Q: What does TASK give for a tungsten vacancy near the interface of amorphous HfO2 on monolayer WSe2 (in monolayer WSe2, 3.2 Å from interface 1, coordinated by 6 Se) (remark: one site in one model; the carrier is trapped on other atoms nearby; the defect moves or rebonds away from this site; the same calculation in HSE06 missed its lab check)?
A: The U_eff (q = +1) is 0.52 eV, the U_eff (q = 0) is -1.05 eV and the U_eff (q = -1) is 1.05 eV.

Q: What does r²SCAN+rVV10 give for the Mo_Al substitutional defect near the interface of amorphous Al2O3 on 1L MoS2 (a-Al2O3 side, 2.3 Å from interface 1, site with 4 O nearest neighbors) (remark: one site in one model; includes a wider rearrangement of the stack; not converged with the cell's size; the same calculation in HSE06 missed its lab check)?
A: The U_eff (q = +2) is 0.57 eV and the U_eff (q = +1) is 1.19 eV.

Q: What does TASK give for interstitial H near the interface of SiO2 on the polar faces of Al0.25Ga0.75N (3.6 Å into the amorphous SiO2 from interface 1, the metal face, (0001), of Al0.25Ga0.75N against SiO2, bonded to 1 O at charge +1, bonded to 1 Si at charge -1) (remark: one site in one model; the defect moves or rebonds away from this site; not converged with the cell's size; its depth differs with its charge; the same calculation in HSE06 missed its lab check)?
A: The U_eff (q = 0) is -3.15 eV.

Task: estimate the r2SCAN result for a Si vacancy near the interface of Al2O3 on 4H-SiC(0001) (5.9 Å into the 4H-SiC from interface 1, the Si face, (0001), of 4H-SiC against Al2O3, at a site bonded to 4 C) (remark: one site in one model; the defect moves or rebonds away from this site; the same calculation in HSE06 missed its lab check).
Answer: U_eff (q = +1) 0.69 eV, U_eff (q = 0) -0.44 eV and U_eff (q = -1) 0.80 eV

Q: What does HISS give for an Al vacancy near the interface of pseudomorphic Al0.5Ga0.5N on GaN(0001) (d = 4.1 Å from interface 1 into Al0.5Ga0.5N, the Ga face (0001) of GaN against Al0.5Ga0.5N, 4-fold N coordination) (remark: one site in one model; the same calculation in HSE06 missed its lab check)?
A: The U_eff (q = -1) is 0.56 eV and the U_eff (q = -2) is 0.34 eV.

Task: estimate the HISS result for V_N near the SiO2/GaN interface on the polar faces of GaN (5.9 Å into GaN from interface 2, N-polarity (000-1) face of GaN touching SiO2, 4 bonds to Ga) (remark: one site in one model; not converged with the cell's size; the same calculation in HSE06 missed its lab check).
Answer: U_eff (q = +2) -0.09 eV

Task: estimate the TASK result for an O vacancy near the SiO2/Si0.75Ge0.25(110) interface, with Si0.75Ge0.25 strained to Si (a-SiO2 side, 3.4 Å from interface 2, site with 2 Si nearest neighbors) (remark: one site in one model; the carrier is trapped on other atoms nearby; its rebonding leaves an atom further out short of a bond; the same calculation in HSE06 missed its lab check).
Answer: U_eff (q = +1) -1.52 eV

Q: What does r²SCAN+rVV10 give for an interstitial H defect in the near-interface region of an amorphous SiO2/monolayer MoS2 stack (ML MoS2, d = 0.4 Å from interface 2, coordinated by 1 O for q = +1 and by 1 S for q = -1) (remark: one site in one model; the same calculation in HSE06 missed its lab check)?
A: The U_eff (q = 0) is -0.18 eV.

Task: estimate the HISS result for interstitial H near the interface of SiO2 on relaxed Si0.25Ge0.75(001) (distance to interface 2 = 1.5 Å, in a-SiO2, CN(O) = 1 at q = +1, CN(Si) = 1 at q = -1) (remark: one site in one model; the H stays a proton, with its electrons on the stack's own atoms; its depth differs with its charge; the same calculation in HSE06 missed its lab check).
Answer: U_eff (q = 0) 0.38 eV

Task: estimate the r2SCAN result for Hf_Al near the a-HfO2/a-Al2O3 interface (a-Al2O3 side, 1.1 Å from interface 1, site with 5 O nearest neighbors) (remark: one site in one model; not converged with the cell's size; the same calculation in HSE06 missed its lab check).
Answer: U_eff (q = 0) -0.59 eV

Q: What does r2SCAN give for an O vacancy near the polar 4H-SiC/SiO2 interfaces (model 3) (a-SiO2, 0.8 Å from interface 1 with the Si-terminated (0001) face of 4H-SiC, 2-Si-bonded site) (remark: one site in one model; the carrier is trapped on other atoms nearby; the same calculation in HSE06 missed its lab check)?
A: The U_eff (q = 0) is 4.38 eV.

Task: estimate the TASK result for interstitial N near the interface of Si4O5N2 on Si(001) (1.5 Å into the Si from interface 2, bonded to 3 Si at charge +1, bonded to 2 Si at charge -1) (remark: one site in one model; includes a wider rearrangement of the stack; its rebonding leaves an atom further out short of a bond; the defect moves or rebonds away from this site; the same calculation in HSE06 missed its lab check).
Answer: U_eff (q = 0) 0.08 eV

Q: What does HSE06 give for interstitial nitrogen near the interface of SiO2 on Si3N4 (distance to interface 1 = 1.2 Å, in a-SiO2, CN(N) = 1 at q = +3, CN(Si) = 3 at q = -3) (remark: one site in one model; the defect moves or rebonds away from this site; its depth differs with its charge; this method missed its lab check)?
A: The U_eff (q = 0) is 0.84 eV.

Q: What does HISS give for the Ga_As substitutional defect near the Al2O3/In0.5Ga0.5As(110) interface (d = 5.1 Å from interface 1 on the In0.5Ga0.5As side, upper In0.5Ga0.5As (110) face contacting Al2O3, 2×Ga + 2×In coordination) (remark: one site in one model; the same calculation in HSE06 missed its lab check)?
A: The U_eff (q = +1) is 0.24 eV, the U_eff (q = 0) is 0.34 eV and the U_eff (q = -1) is 0.37 eV.

Q: What does TASK give for missing O atom near the interface of amorphous HfO2 with amorphous In2O3 (a-In2O3 side, 3.7 Å from interface 1, site with 3 In nearest neighbors) (remark: one site in one model; a lower structure may be missing; the same calculation in HSE06 missed its lab check)?
A: The U_eff (q = +1) is -1.06 eV.

Q: What does r2SCAN give for V_P near the interface of HfO2 with the In-terminated (001) face of InP (2.0 Å into the InP from interface 2, the lower cation-terminated (001) face of InP against HfO2, at a site bonded to 4 In) (remark: one site in one model; includes a wider rearrangement of the stack; the same calculation in HSE06 missed its lab check)?
A: The U_eff (q = +1) is 0.90 eV, the U_eff (q = 0) is 0.06 eV and the U_eff (q = -1) is 0.50 eV.

Q: What does TASK give for a Si vacancy near the pseudomorphic Si/Si0.75Ge0.25(001) interface (2.0 Å deep on the Si side of interface 1, 4 Si bonds at the site) (remark: one site in one model; a nearby site is lower; a lower state of another sort isn't counted; the same calculation in HSE06 missed its lab check)?
A: The U_eff (q = +1) is 0.07 eV, the U_eff (q = 0) is 0.67 eV and the U_eff (q = -1) is 0.15 eV.

Q: What does r²SCAN+rVV10 give for a tungsten vacancy near the interface of amorphous Al2O3 on monolayer WSe2 (in monolayer WSe2, 3.2 Å from interface 2, coordinated by 6 Se) (remark: one site in one model; the carrier is trapped on other atoms nearby; the same calculation in HSE06 missed its lab check)?
A: The U_eff (q = 0) is 0.63 eV and the U_eff (q = -1) is 0.52 eV.

Q: What does HSE06 give for interstitial O near the interface of SiO2 on Si0.5Ge0.5(001) strained to Si (0.8 Å into the Si0.5Ge0.5 from interface 2, bonded to 2 Si at charge 0, bonded to 2 Si at charge -2) (remark: one site in one model; its rebonding leaves an atom further out short of a bond; not converged with the cell's size; its depth differs with its charge; this method missed its lab check)?
A: The U_eff (q = -1) is -1.71 eV.

Task: estimate the HSE06 result for Ga_Hf near the a-HfO2/a-InGaZn4O7 interface (a-HfO2 side, 6.0 Å from interface 2, site with 6 O nearest neighbors) (remark: one site in one model; involves a charge at which the stack's own anions bond to each other; not converged with the cell's size; this method missed its lab check).
Answer: U_eff (q = +2) 0.10 eV

Q: What does HISS give for interstitial O near the interface of HfSiO4 on Si(001) (0.5 Å into the Si from interface 2, the lower (001) face of Si against HfSiO4, bonded to 3 Si at charge +2, bonded to 2 Si at charge -2) (remark: one site in one model; its rebonding leaves an atom further out short of a bond; not converged with the cell's size; its depth differs with its charge; the same calculation in HSE06 missed its lab check)?
A: The U_eff (q = 0) is 6.86 eV.

Q: What does r2SCAN give for C_Hf near the a-HfO2/a-SiO2 interface (a-SiO2 side, 0.1 Å from interface 2, site with 7 O nearest neighbors) (remark: one site in one model; includes a wider rearrangement of the stack; involves a charge at which the stack's own anions bond to each other; not converged with the cell's size; its depth differs with its charge; the same calculation in HSE06 missed its lab check)?
A: The U_eff (q = +1) is -0.37 eV.

Q: What does TASK give for Ga on Si's site near the interface of amorphous SiO2 on amorphous InGaZnO4 (5.7 Å into the amorphous SiO2 from interface 1, at a site bonded to 4 O) (remark: one site in one model; involves a charge at which the stack's own anions bond to each other; the same calculation in HSE06 missed its lab check)?
A: The U_eff (q = 0) is 1.12 eV.

Task: estimate the HISS result for N_O near the a-HfO2/a-In3GaZn2O8 interface (site with 1 Ga, 1 Hf and 1 Zn neighbors in amorphous In3GaZn2O8, 0.5 Å away from interface 1) (remark: one site in one model; includes a wider rearrangement of the stack; not converged with the cell's size; the same calculation in HSE06 missed its lab check).
Answer: U_eff (q = +2) 0.14 eV and U_eff (q = +1) -0.38 eV